First-principles data

[PBEsol] hexagonal Ag1 Sc1 Sn1 in No. 189: density of states N(E) averaged over approximately E_F ± 0.2 eV = 0.215 states/eV per atom
[PW91] tetragonal Au1 In1 Se2 in No. 140 (remark: doubtful): density of states N(E) averaged over approximately E_F ± 0.2 eV = 0.158 states/eV per atom
[PBE] tetragonal Se5 V2 in No. 139: density of states N(E) averaged over approximately E_F ± 0.2 eV = 0.778 states/eV per atom
[PBE] CaIrSi3 in I4mm: density of states N(E) averaged over approximately E_F ± 0.2 eV = 0.384 states/eV per atom
[PBE] WMoRu6 in P-6m2, -0.75% uniaxial strain along [1-100]: density of states N(E) averaged over approximately E_F ± 0.2 eV = 1.041 states/eV per atom, E_strain = 1.156 meV per atom, tension-positive uniaxial stress = -3.349 GPa
[PBE+SOC] cubic Li1 Ru2 Ta1 in No. 225: density of states N(E) averaged over approximately E_F ± 0.2 eV = 0.851 states/eV per atom, mean Fermi speed = 3.803 10⁵ m/s
[vdW-DF-cx] trigonal Bi2 Ga2 In1 Sb1 in No. 156, +1.5% biaxial strain in the (0001) plane: density of states N(E) averaged over approximately E_F ± 0.2 eV = 0.077 states/eV per atom, E_strain = 4.209 meV per atom, direction-averaged in-plane stress σ_ip (positive for tension) = 1.225 GPa
[rev-vdW-DF2] rhombohedral C1 N1 Ta1 Ti1 in No. 160: density of states N(E) averaged over approximately E_F ± 0.2 eV = 0.341 states/eV per atom, mean Fermi speed = 6.557 10⁵ m/s